1. Y3CoAl3Si2 (space group P-62m): SG4 B0 103 GPa
2. orthorhombic HfTi2In (space group Pmmm, #47): HSE B0 107 GPa